Calculated properties

Formula	Case	Theory	Remark	Result
atomic C on the Si/Ti-terminated C54-TiSi2(131) surface	axes a < b < c, 1.4 C atoms/nm², most stable site	BEEF-vdW on rescaled rev-vdW-DF2 geometries	the same calculation in rev-vdW-DF2 missed its lab check on pure metals	adsorption energy (C taken from gaseous CH4 minus 2 H2, negative if exothermic) 1.80 eV
clean GaAs(111)A-2×2	reaction Sb2(g) → Sb2* (adsorption of a growth species), 1.66 nm² cell	rev-vdW-DF2//r2SCAN+rVV10	not checked against measurements	adsorption energy (negative if bound) -1.35 eV